Computed values

| Compound | Symmetry | Functional | Result |
|---|---|---|---|
| Fe5GeB2 | No. 140 | r2SCAN+rVV10 | mass density 7.62 g/cm3; energy above the lowest-energy combination of other phases 34 meV per atom; cohesive energy per atom 5.33 eV atom⁻¹; density of states at the Fermi level 0.47 per eV per atom |
| Ti3PN | Cmcm | DFT-r2SCAN | V/N 13 Å^3/atom |